First-principles data

| Compound | Space group | System | Functional | Remark | Result |
|---|---|---|---|---|---|
| the gas-phase dissociative ionization e⁻ + GaMe2Cl → GaMe2 + Cl⁺ + 2 e⁻ | - | - | r²SCAN-D4//ωB97X-D3(BJ) | not checked against measurements | thermochemical threshold energy at 0 K 17.72 eV |
| gaseous BMe2(OEt)⁺ | - | doublet, cation of: ethoxydimethylborane | ωB97X-D3(BJ) | - | highest Hirshfeld spin population on one methyl ligand 0.46; Hirshfeld spin population on the ethoxo ligand 0.19 |
| surface reaction CCHCHCHCO_ads → CCHCHCHC_ads + O_ads on Rh(111) with 7.9 × 10¹⁴ cm⁻² of preadsorbed O | - | in-plane cell area 1.01 nm² | optB88-vdW//rev-vdW-DF2 | not checked against measurements; the layer rearranges into a higher form than its reference, and a lower one may exist; the search may have missed a lower arrangement of the layer | reaction energy (each species adsorbed separately) 0.69 eV |
| SiO$_{2}$ (amorphous, Si:OH = 6:1, model formula Si$_{36}$O$_{75}$H$_{6}$) | - | reaction Si-O + NH3 → Si-NH2 + H-O of one molecule with one Si-O bond, one representative site, d(Si–O) = 1.62 Å, ∠Si–O–Si = 137°, attacked Si bound to 4 O, leaving O to 2 Si | rev-vdW-DF2 on r²SCAN+rVV10 geometries | not checked against measurements; the glass is a bond-switching model | energy of the molecule beside the bond before it reacts (relative to the free gas and the empty glass) -0.10 eV |
| amorphous-phase InGaZnO$_{4}$ | - | reaction Zn-O + H2O → Zn-OH + H-O of one molecule with one Zn-O bond, at one 1.97 Å bond of the attacked ZnO4 unit, selected for low transition-state energy, the leaving O bound to 2 Zn and 2 In at 84°, 113° and 166° from the bond | transition-state theory on r²SCAN+rVV10 | not checked against measurements; a learned potential made the glass; other bonds change too; the search is unsure in glasses with a metal; the attacked bond doesn't fully break; no tunnelling or back reaction | log10 of the rate per bond in s⁻¹ (in equilibrium with the gas at 1 bar, 400 °C) 5.3; log10 of the rate per bond in s⁻¹ (in equilibrium with the gas at 1 bar, 900 °C) 5.0 |
| N on S's site in free-standing monolayer 2H-MoS2 | - | - | rev-vdW-DF2 | such values missed their lab check | transition level above valence band (+1/0) -0.10 eV; transition level below conduction band (+1/0) 1.83 eV; transition level relative to the vacuum level (+1/0) -6.26 eV; transition level above valence band (0/-1) 0.88 eV; transition level below conduction band (0/-1) 0.85 eV; transition level relative to the vacuum level (0/-1) -5.28 eV |
| CuAu-ordered GaAlAs$_{2}$ | #115 | point defect Mo$_{Al}$, ordered phase of the alloy | DD-RSH-CAM | - | zero phonon line (hole capture at charge 0) 1.02 eV; relaxation energy (hole capture at charge 0) 0.25 eV; mean phonon energy (hole capture at charge 0) 25 meV; lower bound on the Huang Rhys factor (hole capture at charge 0) 10.2; classical barrier to nonradiative capture (hole capture at charge 0) 0.58 eV; emission peak if radiative (hole capture at charge 0) 0.77 eV |
| wurtzite GaN with Mg on 12.5% of the cation sites and Ge on 12.5% of the cation sites | - | stress-free, one quasi-random Ga36Mg6Ge6N48 cell, single domain | r²SCAN+rVV10 | this method missed its lab check | piezoelectric constant d33 3.2 pm/V; piezoelectric constant d31 -1.6 pm/V; piezoelectric constant d15 -3.4 pm/V; piezoelectric constant d33,f of a clamped film (along c) 2.39 pm/V |
| ScCuSi | #62 | DFT-r2SCAN optimised structure, b$_{0}$ < a$_{0}$ < c$_{0}$ | HSE06 | - | product ρλ of resistivity and mean free path (constant mean free path, along a) 71.4 ×10⁻¹⁶ Ω m²; product ρλ of resistivity and mean free path (constant mean free path, along b) 38.5 ×10⁻¹⁶ Ω m²; product ρλ of resistivity and mean free path (constant mean free path, along c) 37.9 ×10⁻¹⁶ Ω m²; product ρλ of resistivity and mean free path (constant mean free path, from the conductivity's mean over directions) 45.2 ×10⁻¹⁶ Ω m² |
| dissociative attachment process e + TaOI → I⁻ + TaO in the gas phase | - | - | r²SCAN-D4//ωB97X-D3(BJ) | not checked against measurements; a ground state's spin is unsure | thermochemical threshold energy at 0 K 0.22 eV |
| gas-phase dissociative ionization e⁻ + TaCl4(OiPr) → TaCl3(OiPr)⁺ + Cl + 2 e⁻ | - | - | B2GP-PLYP-D3(BJ)//ωB97X-D3(BJ) | not checked against measurements | thermochemical threshold energy at 0 K 10.14 eV |
| gas-phase dissociative ionization e⁻ + GeCl3(OSiMe3) → GeCl2(OSiMe3) + Cl⁺ + 2 e⁻ | - | - | ωB97M-V//ωB97X-D3(BJ) | not checked against measurements | thermochemical threshold energy at 0 K 16.89 eV |
| the gas-phase dissociative electron attachment e⁻ + dmbd → CH3CCH2⁻ + CH3CCH2 | - | parent molecule: 2,3-dimethyl-1,3-butadiene | B2GP-PLYP-D3(BJ)//ωB97X-D3(BJ) | not checked against measurements | thermochemical threshold energy at 0 K 4.02 eV |
| SiH$_{3}$* → SiH$_{2}$* + H* on the Sc/Si-terminated ScSi(010) surface (lattice constants c < a < b) | - | - | optB88-vdW//rev-vdW-DF2 | the same calculation in rev-vdW-DF2 missed its lab check | activation barrier from the adsorbed reactant 0.31 eV |
| a-SiN:H with 20 at.% H (Si$_{44}$N$_{62}$H$_{26}$ model) | - | reaction Si-N + HF → Si-F + H-N of one molecule with one Si-N bond, lowest value found among bonds of this type | r²SCAN on r²SCAN+rVV10 geometries | the same calculation in r2SCAN+rVV10 missed its lab check on reaction energies; the glass is a bond-switching model | reaction energy (from the free gas and the empty glass, negative if favourable) -1.83 eV |
| the reaction CH3C(CH3)(O)N* → CH3C(CH3)O* + N* on Cu(111) | - | - | harmonic transition-state theory on rev-vdW-DF2 | this method missed its lab check on barriers | log10 of the forward rate constant in s⁻¹ (200 °C) 6.3; log10 of the forward rate constant in s⁻¹ (300 °C) 7.6; log10 of the forward rate constant in s⁻¹ (400 °C) 8.6; log10 of the backward rate constant in s⁻¹ (300 °C, per site at unit coverages) 11.5 |
| gas-phase DEA channel WF$_{2}$(OH) + e⁻ → WF$_{2}$⁻ + OH | - | - | ωB97M-V//ωB97X-D3(BJ) | not checked against measurements; a ground state's spin is unsure | thermochemical threshold energy at 0 K 3.22 eV |
| SiH2(NHtBu)2 adsorbed on a free sheet of graphene | - | not dissociated, surface concentration 0.77E14 cm-2 | r²SCAN+rVV10 | - | deformation energy of the surface 0.00 eV; deformation energy of the adsorbate 0.07 eV; interaction energy of the deformed adsorbate and surface -0.70 eV; nonlocal dispersion term of the adsorption energy -0.50 eV |
| amorphous 5:1:6 indium-gallium-zinc oxide | - | O atom (bonded to 3 In and 1 Zn; 3.18 Å from the defect) at an O vacancy holding two H (charge +2; as one H on metal and a hydroxyl; the missing O was bonded to 1 In and 3 Zn; nearest metals Zn at 1.8 Å, In at 2.0 Å, Zn at 2.4 Å, Zn at 2.4 Å and In at 3.6 Å) | r2SCAN | not checked against measurements; a learned potential made the glass; includes a lasting rearrangement of the glass; without the cell's charged background, about 0.2 eV higher per unit of positive charge; with the core hole its sign may differ | initial-state O 1s binding-energy shift (relative to its element's mean in the defect-free film) 0.42 eV; initial-state O 1s binding-energy shift (relative to the same atom without the defect) 0.01 eV |
| amorphous 5:1:3 indium-gallium-zinc oxide | - | O atom (of a hydroxyl; neighbours Ga at 1.89 Å (which has 4 O), In at 2.16 Å (6 O); H at 1.010 Å; 1.01 Å from the defect) at interstitial H (charge -1; as a hydroxyl; nearest metals Ga at 2.4 Å, Ga at 2.5 Å, In at 2.6 Å, Zn at 3.0 Å and In at 3.1 Å) | HSE06 ΔSCF on r²SCAN geometries | a learned potential made the glass; it may ionize in a larger cell; metals trap two of the electrons, and in HSE06 such forms are almost never as stable as charge +1; includes a lasting rearrangement of the glass; without the cell's charged background, about 0.2 eV higher per unit of positive charge | core-level O 1s binding-energy shift (relative to its element's mean in the defect-free film) 1.61 eV |
| the first intermediate in the aqueous cleavage of the Si-O bond of Si(OH)3-OHf(OH)3 (a cluster model of a silicate of Hf) by HF | - | 3 further explicit waters, etchant at 1 mol/L, associative path; at this point: adduct | B3LYP-D4/C-PCM | - | Si-O distance (bond to the leaving group) 1.642 Å; Si-F distance (new bond) 1.811 Å; angle between the new bond and the bond to the leaving group 91 degrees |
| bixbyite In2O3 | Ia-3 | F on O's site next to N on O's site, charge +1, spin 1/2, about C1 symmetry, nucleus: O with 4 In at 2.11 to 2.26 Å, 2.91 Å from the atom with the most spin | HSE06 | - | net p spin on the atom (in its PAW sphere) 0.034 electrons |
| monoclinic (P21/c) HfO$_{2}$ with Zr on 50% of the cation sites, the dopants successively filling adjacent cation planes perpendicular to the polar phase's b axis | - | relaxed lattice, Hf$_{16}$Zr$_{16}$O$_{64}$ simulation cell | r²SCAN+rVV10 | - | effective coordination number of Zr 6.7; mean bond length of Zr 2.140 Å; effective coordination number of Hf 6.7; mean bond length of Hf 2.128 Å; effective coordination number of O 3.4; mean bond length of O 2.135 Å |
| amorphous InGa$_{3}$Zn$_{2}$O$_{8}$ capped with amorphous HfO$_{2}$ | - | O atom (bonded to 2 Ga at 1.83 to 1.84 Å and 1 In at 2.25 Å; 2.9 Å from the defect's centre; 5.0 Å into the amorphous InGa3Zn2O8 from the interface) at an O vacancy (charge 0; 2.5 Å into the amorphous InGa3Zn2O8 from the interface) in a stack | PBEsol ΔSCF on HSE06 geometries | atoms' shifts narrowly missed their lab check; one small model of the interface | core-level O 1s binding-energy shift (relative to the same atom without the defect) 0.09 eV; initial-state part of the O 1s shift (relative to the same atom without the defect) 0.16 eV; final-state (screening) part of the O 1s shift (relative to the same atom without the defect) -0.07 eV |